| Crystal | Case | Method | Remark | Spin-up RA product [fΩ m²] | Spin-down resistance-area product [fΩ m²] |
|---|---|---|---|---|---|
| Mn at the Σ19 (331)[1-10] symmetric tilt CSL boundary in fcc Cu | substitutional at Cu site, 0.9 solute atoms/nm² | PBEsol + Landauer transport | the same calculation in r2SCAN missed its lab check on pure metals' clean boundaries; the functionals differ widely on the added resistance; what a magnetic solute adds depends strongly on the functional; may not be converged | 0.503 | 0.649 |